DFT (LDA) gives a film with its surfaces parallel to the (110) planes of YbIr (approx. thickness 12 Å, Ag instead of the outermost Ir) a near-Fermi-level density of states (DOS, window half-width ≈ 0.2 eV) of 5.086 states/eV per atom.
hybrid DFT (HSE06) gives ordered Zr0.5Ti0.5Pd in P4/mmm a near-Fermi-level density of states (DOS, window half-width ≈ 0.2 eV) of 0.654 states/eV per atom and a ⟨vF⟩ of 4.931 10⁵ m/s.
r²SCAN+D3(BJ) gives HfTaS2Se2 in C2/m a near-Fermi-level density of states (DOS, window half-width ≈ 0.2 eV) of 0.366 states/eV per atom.
hybrid DFT (HSE06) gives YNbSi (001) in P4/nmm (slab thickness = 15.4 Å) a near-Fermi-level density of states (DOS, window half-width ≈ 0.2 eV) of 0.725 states/eV per atom.
r²SCAN+SOC gives PuAl4 in Imma (remark: not the ground state) a near-Fermi-level density of states (DOS, window half-width ≈ 0.2 eV) of 0.784 states/eV per atom, a largest local magnetic moment (spin contribution) of 4.870 Bohr magnetons and a magnitude of the largest atomic orbital magnetic moment of 1.430 Bohr magnetons.
DFT (r2SCAN) gives the (10-11) surface of RuCo6 in R-3 (12.4 Å film) a near-Fermi-level density of states (DOS, window half-width ≈ 0.2 eV) of 0.775 states/eV per atom, a DOS spin polarization near EF of -61.35 % and a largest local magnetic moment (spin contribution) of 2.169 Bohr magnetons.
DFT (r2SCAN) gives a film with its surfaces parallel to the (001) planes of Ni4Au2Si7 (approx. thickness 8 Å, Pt instead of the outermost Ni) a near-Fermi-level density of states (DOS, window half-width ≈ 0.2 eV) of 0.362 states/eV per atom.
r²SCAN+SOC gives CuAu-type NbIr (101) (slab thickness = 11.4 Å) (remark: doubtful: the cells may differ in a second way, such as a distortion that only some of them made, so their differences needn't come from the stated change) a near-Fermi-level density of states (DOS, window half-width ≈ 0.2 eV) of 0.587 states/eV per atom.
r²SCAN+rVV10 gives a nanosheet of FeCoTe4 in P2/m (2-layer stack) a near-Fermi-level density of states (DOS, window half-width ≈ 0.2 eV) of 0.403 states/eV per atom, a DOS spin polarization near EF of -15.70 % and a largest local magnetic moment (spin contribution) of 2.301 Bohr magnetons.
hybrid DFT (HSE06) predicts that Au3Sb2 (010) in Pbam (slab thickness = 12.6 Å) (remark: doubtful) has a near-Fermi-level density of states (DOS, window half-width ≈ 0.2 eV) of 0.305 states/eV per atom.
hybrid DFT (HSE06) gives CoAg2Cu (11-20) in R3m (slab thickness = 4.1 Å) a near-Fermi-level density of states (DOS, window half-width ≈ 0.2 eV) of 0.258 states/eV per atom, a DOS spin polarization near EF of 5.07 % and a largest local magnetic moment (spin contribution) of 2.199 Bohr magnetons.
hybrid DFT (HSE06) gives a film with its surfaces parallel to the (010) planes of Y2CuTe (thickness ≈ 11 Å, indices referred to the ordered cell, Se substituted for the outermost Te) a near-Fermi-level density of states (DOS, window half-width ≈ 0.2 eV) of 0.486 states/eV per atom.
DFT (PBEsol) gives the (010) surface of Au3Ag2CuIn2 in Cm (7.5 Å film) a near-Fermi-level density of states (DOS, window half-width ≈ 0.2 eV) of 0.308 states/eV per atom.
DFT (PBEsol) gives the (001) surface of Eu5Pd2 in C2/c (7.6 Å film) a near-Fermi-level density of states (DOS, window half-width ≈ 0.2 eV) of 2.534 states/eV per atom, a DOS spin polarization near EF of 74.20 % and a largest local magnetic moment (spin contribution) of 6.923 Bohr magnetons.
MS-B86bl gives IrCu in C2/m a near-Fermi-level density of states (DOS, window half-width ≈ 0.2 eV) of 1.077 states/eV per atom.
DFT (PBEsol) gives Ba3IrO6 in C2/m (remark: not the ground state) a near-Fermi-level density of states (DOS, window half-width ≈ 0.2 eV) of 0.330 states/eV per atom, a DOS spin polarization near EF of 73.76 % and a largest local magnetic moment (spin contribution) of 1.255 Bohr magnetons.